First-principles data

Within DD-r²SCAN, a Nb-for-Ge substitution (Nb(Ge)) in rutile GeO2 (total magnetization (μB): 0 for q = +1, 1 for q = 0) is found to have a mass-weighted structural difference ΔQ = (Σ mi ΔR_i²)^½ between charge states +1 and 0 of 1.05 amu^½ Å and a maximum displacement of any atom between the q = +1 and q = 0 geometries of 0.07 Å.
A N-for-O substitution (N(O)) in anatase O2Ti (I41/amd) (total magnetization (μB): 0 for q = +5, 1 for q = +4) was studied in DD-r²SCAN (remark: it has rearranged away from the named sites; one charge is never the lowest (negative U)), where its mass-weighted structural difference ΔQ = (Σ mi ΔR_i²)^½ between charge states +5 and +4 equals 2.62 amu^½ Å and its maximum displacement of any atom between the q = +5 and q = +4 geometries equals 0.25 Å.
A N-for-O substitution (N(O)) in ferroelectric orthorhombic HfO2 (on O bonded to 4 Hf at 2.18 Å on average, magnetization 0 μB per cell at charge +5 and 1 μB per cell at charge +4, not the lowest-energy form at charge +5) was studied in HISS (remark: it has rearranged away from the named sites; one charge is never the lowest (negative U); an unsure charge correction; a lower structure may be missing), where its mass-weighted structural difference ΔQ = (Σ mi ΔR_i²)^½ between charge states +5 and +4 equals 3.31 amu^½ Å and its maximum displacement of any atom between the q = +5 and q = +4 geometries equals 0.17 Å.
Within HSE06, a Co-for-Si substitution (Co(Si)) in 3C-CSi (total spin moment of 1 μB in the 0 charge state and 2 μB in the -1 charge state, with a metastable structure in the -1 charge state) is found to have a mass-weighted structural difference ΔQ = (Σ mi ΔR_i²)^½ between charge states 0 and -1 of 0.78 amu^½ Å and a maximum displacement of any atom between the q = 0 and q = -1 geometries of 0.09 Å.
an O vacancy near the interface between amorphous SiO2 and monolayer MoS2, SiO2 on top (2-coordinated site (all Si) in amorphous SiO2, 4.0 Å away from interface 2) was studied in HSE06+D3(BJ) (remark: one site in one model; one charge is only metastable; this method missed its lab check; includes rebonding), where its mass-weighted atomic displacement on charge capture or emission, ΔQ (+2/0) equals 17.1 amu^½ Å.
Within HSE06, interstitial O near the interface of amorphous Al2O3 on bixbyite In2O3(001) (0.0 Å into the amorphous Al2O3 from interface 2, bonded to 2 Al + 1 O at charge +2, bonded to 4 In at charge -2) (remark: one site in one model; one charge is only metastable; the defect moves or rebonds away from this site; this method missed its lab check; includes rebonding) is found to have a mass-weighted atomic displacement on charge capture or emission, ΔQ (0/-2) of 15.7 amu^½ Å.
Within HSE06, a Ga self-interstitial neighboring a P-for-N substitution (Ga(i)–P(N)) in wurtzite GaN (P63mc) (total magnetization (μB): 1 for q = +2, 0 for q = +1) (remark: one charge is never the lowest (negative U)) is found to have a mass-weighted structural difference ΔQ = (Σ mi ΔR_i²)^½ between charge states +2 and +1 of 4.14 amu^½ Å and a maximum displacement of any atom between the q = +2 and q = +1 geometries of 0.46 Å.
A Sc-for-Al substitution (Sc(Al)) in α-Al2O3 (total magnetization (μB): 0 for q = 0, 1 for q = -1) was studied in HSE06, where its mass-weighted structural difference ΔQ = (Σ mi ΔR_i²)^½ between charge states 0 and -1 equals 1.05 amu^½ Å and its maximum displacement of any atom between the q = 0 and q = -1 geometries equals 0.09 Å.
Within DD-r²SCAN, a Ta interstitial (Ta(i)) in β-N4Si3 (total magnetization (μB): 3 for q = +2, 2 for q = +1) is found to have a mass-weighted structural difference ΔQ = (Σ mi ΔR_i²)^½ between charge states +2 and +1 of 0.98 amu^½ Å and a maximum displacement of any atom between the q = +2 and q = +1 geometries of 0.09 Å.
Within HSE06, a Pt-for-Al substitution (Pt(Al)) in wurtzite AlN (P63mc) (total magnetization (μB): 2 for q = +1, 3 for q = 0) is found to have a mass-weighted structural difference ΔQ = (Σ mi ΔR_i²)^½ between charge states +1 and 0 of 3.30 amu^½ Å and a maximum displacement of any atom between the q = +1 and q = 0 geometries of 0.27 Å.
Within DD-r²SCAN, a Ca-for-Sn substitution (Ca(Sn)) in tetragonal rutile O2Sn (total magnetization (μB): 3 for q = +1, 2 for q = 0) (remark: the spin is unsure) is found to have a mass-weighted structural difference ΔQ = (Σ mi ΔR_i²)^½ between charge states +1 and 0 of 3.08 amu^½ Å and a maximum displacement of any atom between the q = +1 and q = 0 geometries of 0.16 Å.
Within HSE06, a Ni-for-Si substitution (Ni(Si)) in sinoite (N2OSi2) (total magnetization (μB): 5 for q = +1, 4 for q = 0) (remark: the spin is unsure) is found to have a mass-weighted structural difference ΔQ = (Σ mi ΔR_i²)^½ between charge states +1 and 0 of 1.40 amu^½ Å and a maximum displacement of any atom between the q = +1 and q = 0 geometries of 0.11 Å.
Within DD-r²SCAN, an Os-for-In substitution (Os(In)) in bixbyite In2O3 (Ia-3) (6-fold O-coordinated In site, mean distance 2.18 Å, total magnetic moment 3 μB for q = +2 and 2 μB for q = +1) is found to have a mass-weighted structural difference ΔQ = (Σ mi ΔR_i²)^½ between charge states +2 and +1 of 1.57 amu^½ Å and a maximum displacement of any atom between the q = +2 and q = +1 geometries of 0.10 Å.
A F interstitial neighboring a F-for-O substitution (F(i)–F(O)) in GaInO4Zn (P2/m) (cations ordered, O site, first shell of 2 Ga + 2 Zn with mean distance 1.99 Å, m_tot = 2 μB at q = +2 and 1 μB at q = +1, metastable (not lowest-energy) state at q = +1) was studied in HSE06, where its mass-weighted structural difference ΔQ = (Σ mi ΔR_i²)^½ between charge states +2 and +1 equals 3.30 amu^½ Å and its maximum displacement of any atom between the q = +2 and q = +1 geometries equals 0.21 Å.
Mn on C's site in C (Fd-3m) (net spin 2 μB at charge +1 and 1 μB at charge 0) was studied in HSE06, where its mass-weighted structural difference ΔQ = (Σ mi ΔR_i²)^½ between charge states +1 and 0 equals 0.19 amu^½ Å and its maximum displacement of any atom between the q = +1 and q = 0 geometries equals 0.02 Å.
A Zr-for-Si substitution neighboring an Al-for-Si substitution (Zr(Si)–Al(Si)) in alpha-quartz O2Si (P3221) (total spin moment of 2 μB in the +1 charge state and 1 μB in the 0 charge state, with a metastable structure in the 0 charge state) was studied in HISS (remark: it has rearranged away from the named sites; the same atoms are lower as another defect), where its mass-weighted structural difference ΔQ = (Σ mi ΔR_i²)^½ between charge states +1 and 0 equals 14.32 amu^½ Å and its maximum displacement of any atom between the q = +1 and q = 0 geometries equals 1.28 Å.
N on O's site next to a vacancy of O in β-Ga2O3 (C2/m) (on the O site with 3 Ga neighbours at a mean 1.91 Å and the O site with 4 Ga neighbours at a mean 2.01 Å, net spin 1 μB at charge 0 and 0 μB at charge -1, in a metastable form at charge -1) was studied in HISS (remark: one charge is never the lowest (negative U)), where its mass-weighted structural difference ΔQ = (Σ mi ΔR_i²)^½ between charge states 0 and -1 equals 3.65 amu^½ Å and its maximum displacement of any atom between the q = 0 and q = -1 geometries equals 0.34 Å.
Within r2SCAN, a Ru-for-Ga substitution (Ru(Ga)) in CuAu-type As2GaIn (total magnetization (μB): 0 for q = +1, 1 for q = 0) (remark: one charge would lose its carrier to a band) is found to have a mass-weighted structural difference ΔQ = (Σ mi ΔR_i²)^½ between charge states +1 and 0 of 2.88 amu^½ Å and a maximum displacement of any atom between the q = +1 and q = 0 geometries of 0.12 Å.
near-interface H interstitial in Al2O3/Ge(001) (0.3 Å into the Ge from interface 2, the lower (001) face of Ge against Al2O3, bonded to 1 O at charge +1, bonded to 1 O at charge -1) was studied in HSE06 (remark: one site in one model; the H stays a proton, with its electrons on the stack's own atoms; its depth differs with its charge; this method missed its lab check; includes rebonding), where its mass-weighted atomic displacement on charge capture or emission, ΔQ (+1/-1) equals 14.9 amu^½ Å.
A Ta-for-Zr substitution (Ta(Zr)) in m-O2Zr (total magnetization (μB): 0 for q = +1, 1 for q = 0) was studied in DD-r²SCAN, where its mass-weighted structural difference ΔQ = (Σ mi ΔR_i²)^½ between charge states +1 and 0 equals 1.26 amu^½ Å and its maximum displacement of any atom between the q = +1 and q = 0 geometries equals 0.11 Å.
A substitutional Tc impurity (Tc(Ge)) in diamond-cubic Ge (Fd-3m) (total magnetization (μB): 1 for q = 0, 0 for q = -1) was studied in HSE06, where its mass-weighted structural difference ΔQ = (Σ mi ΔR_i²)^½ between charge states 0 and -1 equals 1.04 amu^½ Å and its maximum displacement of any atom between the q = 0 and q = -1 geometries equals 0.04 Å.
Within r2SCAN, a Sb-for-Ga substitution (Sb(Ga)) in zinc-blende AsGa (total magnetization (μB): 0 for q = +2, 1 for q = +1) is found to have a mass-weighted structural difference ΔQ = (Σ mi ΔR_i²)^½ between charge states +2 and +1 of 1.95 amu^½ Å and a maximum displacement of any atom between the q = +2 and q = +1 geometries of 0.09 Å.
Within HSE06, O interstitial near the amorphous HfO2/amorphous Al2O3 interface (depth of 0.9 Å in amorphous Al2O3 from interface 2, 2 O neighbor(s) in charge state +2, 2 Al and 2 Hf neighbor(s) in charge state -2) (remark: one site in one model; a metastable level; its depth differs with its charge; this method missed its lab check; includes rebonding) is found to have a mass-weighted atomic displacement on charge capture or emission, ΔQ (+2/+1) of 8.7 amu^½ Å.
Within HISS, a Ni-for-Mg substitution (Ni(Mg)) in MgO (Fm-3m) (total magnetization (μB): 2 for q = 0, 1 for q = -1) is found to have a mass-weighted structural difference ΔQ = (Σ mi ΔR_i²)^½ between charge states 0 and -1 of 1.40 amu^½ Å and a maximum displacement of any atom between the q = 0 and q = -1 geometries of 0.15 Å.
An Ag-for-Si substitution (Ag(Si)) in zinc-blende GeSi (chemically ordered alloy, total spin moment of 2 μ_B in the -1 charge state and 1 μ_B in the -2 charge state) was studied in DD-r²SCAN (remark: the spin is unsure), where its mass-weighted structural difference ΔQ = (Σ mi ΔR_i²)^½ between charge states -1 and -2 equals 2.57 amu^½ Å and its maximum displacement of any atom between the q = -1 and q = -2 geometries equals 0.12 Å.
A Ni-for-Y substitution (Ni(Y)) in cubic O3Y2 (6-fold O-coordinated Y site, mean distance 2.28 Å, total magnetic moment 0 μB for q = +1 and 1 μB for q = 0) was studied in HISS, where its mass-weighted structural difference ΔQ = (Σ mi ΔR_i²)^½ between charge states +1 and 0 equals 2.99 amu^½ Å and its maximum displacement of any atom between the q = +1 and q = 0 geometries equals 0.40 Å.
interstitial O near the interface of amorphous HfO2 on amorphous SiO2 (1.3 Å into the amorphous HfO2 from interface 1, bonded to 3 Hf at charge +1, bonded to 1 Hf + 1 Si at charge -2) was studied in HSE06 (remark: one site in one model; a metastable level; includes a wider rearrangement of the stack; the defect moves or rebonds away from this site; not converged with the cell's size; its depth differs with its charge; this method missed its lab check; includes rebonding), where its mass-weighted atomic displacement on charge capture or emission, ΔQ (0/-1) equals 36.7 amu^½ Å.
Within HSE06, a Ti-for-Zn substitution (Ti(Zn)) in zinc-blende SeZn (F-43m) (total magnetization (μB): 0 for q = +2, 1 for q = +1) is found to have a mass-weighted structural difference ΔQ = (Σ mi ΔR_i²)^½ between charge states +2 and +1 of 2.35 amu^½ Å and a maximum displacement of any atom between the q = +2 and q = +1 geometries of 0.09 Å.
Within HSE06, O interstitial near the amorphous ZrO2/amorphous Al2O3 interface (4.3 Å into amorphous ZrO2 from interface 1, bonded to 1 O + 2 Zr at charge +2 and to 3 Zr at charge -2) (remark: one site in one model; its depth differs with its charge; this method missed its lab check; includes rebonding) is found to have a mass-weighted atomic displacement on charge capture or emission, ΔQ (0/-2) of 18.2 amu^½ Å.
A Bi-for-B substitution (Bi(B)) in cubic AsB (F-43m) (total magnetization (μB): 0 for q = +2, 1 for q = +1) was studied in DD-r²SCAN, where its mass-weighted structural difference ΔQ = (Σ mi ΔR_i²)^½ between charge states +2 and +1 equals 0.80 amu^½ Å and its maximum displacement of any atom between the q = +2 and q = +1 geometries equals 0.04 Å.
Within DD-r²SCAN, a Sb-for-Zn substitution (Sb(Zn)) in wurtzite OZn (P63mc) (total magnetization (μB): 1 for q = +2, 0 for q = +1) (remark: one charge is never the lowest (negative U)) is found to have a mass-weighted structural difference ΔQ = (Σ mi ΔR_i²)^½ between charge states +2 and +1 of 2.97 amu^½ Å and a maximum displacement of any atom between the q = +2 and q = +1 geometries of 0.21 Å.
Within HISS, a substitutional Ir impurity (Ir(Si)) in diamond cubic Si (total magnetization (μB): 0 for q = +1, 1 for q = 0) is found to have a mass-weighted structural difference ΔQ = (Σ mi ΔR_i²)^½ between charge states +1 and 0 of 2.19 amu^½ Å and a maximum displacement of any atom between the q = +1 and q = 0 geometries of 0.12 Å.